orthorhombic MgGeN2 [Pna21, No. 33] by r2SCAN+rVV10 → crystallographic density Dx 4.44 g/cm³, energy above the convex hull of competing phases -261 meV atom⁻¹, E_coh per atom 4.65 eV/atom; vs observed: density 4.41 g/cm³ (X-ray density, X-ray powder diffraction)